Calculations on an N vacancy with added O near the interface of SiO2 on the polar faces of GaN (at a depth of 1.3 Å in GaN, measured from interface 1 between its Ga face (0001) and SiO2) with HSE06 (remark: one site in one model; the defect moves or rebonds away from this site; includes a wider rearrangement of the stack; not checked against measurements) yield an energy released on binding a free O atom, with the defect in charge state 0 both before and after of 6.94 eV, an energy released on binding a free O atom, with the defect in charge state -1 both before and after of 6.95 eV and an Eb vs. free O atom (EF = Ec of GaN, > 0 if bound) of 6.95 eV.
Calculations on a Si dangling bond (backed by three O) with added O near the interface of SiO2 on the polar faces of 4H-SiC (d = 4.6 Å into a-SiO2 from interface 1, 4H-SiC(0001) Si face / a-SiO2) with HSE06 (remark: one site in one model; the site was built around H, so may be tight; a lower structure may be missing; the passivant also bonds to other atoms; not checked against measurements) yield an energy released on binding a free O atom, with the defect in charge state -1 both before and after of 7.55 eV, an energy released on binding a free O atom with the Fermi level in the middle of the 4H-SiC band gap of 5.52 eV and an oxygen binding energy referenced to the isolated atom in the n-type limit (Fermi energy at the CBM of 4H-SiC, positive if favorable) of 7.55 eV.